According to rev-vdW-DF2, the reaction Ru(acac)3* → Ru(CH3C(O)CHC(CH2)O)(acac)2* + H* on Ru(0001) precovered with 13.2 Al per nm² (1.59 nm² cell, acac: acetylacetonate) (remark: the surface itself rearranges; the search may have missed a lower arrangement of the layer) has a transition-state C–H bond length for the bond being broken of 1.53 Å and an imaginary frequency of the transition state (magnitude, rigid slab) of 1268 cm⁻¹.